Simulation summary

r²SCAN+rVV10 predicts that AsPS3 [Ima2, No. 46] has a formation energy of -0.12 eV per atom.

r2SCAN gives zinc orthostannate [Cmmm, No. 65] a formation energy of -1.69 eV per atom.